ZnSrB$_2$O$_5$ [C2, monoclinic], point defect $\mathrm{B_{i}}$[0], 27-atom host supercell, chemical potentials taken from the elemental phases / PET-OMat-S (machine-learned potential) / ΔE$_f$ 2.55 eV
La$_5$Si$_2$Sb [Fmmm, orthorhombic], point defect $\mathrm{V_{La}}$[0] (site 1 of 3), 32-atom host supercell, chemical potentials taken from the elemental phases / r2SCAN+SOC (remark: doubtful: it includes the strain energy of another functional's geometry) / ΔE$_f$ 0.51 eV
Pd$_9$TaMg$_2$ [P4/mmm, tetragonal], point defect $\mathrm{V_{Pd}}$[0] (site 3 of 4), 24-atom host supercell, chemical potentials taken from the elemental phases / DFT (r2SCAN) / ΔE$_f$ 1.56 eV
NbBi$_3$O$_7$ [C222$_1$, orthorhombic], point defect $\mathrm{Bi_{Nb}}$[0], 44-atom host supercell, chemical potentials taken from the elemental phases / vdW-DF2 (remark: doubtful: it includes the strain energy of another functional's geometry) / ΔE$_f$ 9.45 eV